With GFN1-xTB (tight binding), we obtain for ordered Sn$_{0.1}$Si$_{0.4}$Ge$_{0.5}$ [Cm] (uniaxial [001] strain of +2.4%) (remark: doubtful: the gap is so narrow that the bands may be inverted) a hole mass (harmonic mean over directions) of 0.160 m_e.

With PET-OMat-S (machine-learned potential), we obtain for rutile-type silica (uniaxial [100] strain of -1.5%) an energy relative to the unstrained cell of 1.620 meV/atom and a uniaxial stress, positive in tension of -4.634 GPa.